Formula & Space group & System & Method & Intrinsic resistivity at 300 K [μΩ·cm] \\
\hline
Ca2Pd2Cu & Immm & - & DFT (PBEsol) & 7.5 \\
tetragonal BaRuAs & P4/nmm & - & DFT (r2SCAN) & 56.6 \\
trigonal CaLaIr & P3m1 & on the lattice of SrLaIr & DFT (r2SCAN) & 54.8 \\
tetragonal Ta₃W₂V & P4/mmm & - & DFT (r2SCAN) & 13.9 \\
cubic MgY₂Zn & Fm3̄m & - & DFT (r2SCAN) & 68.2 \\
hexagonal Ti₄C₂AsP & P6̄m2 & - & DFT (r2SCAN) & 54.8 \\
rhombohedral LaNiZnSi & R3m & on the lattice of LaNiZnAl & DFT (PBEsol) & 68.5 \\
TaW2N3 & R32 & - & DFT (r2SCAN) & 30.5 \\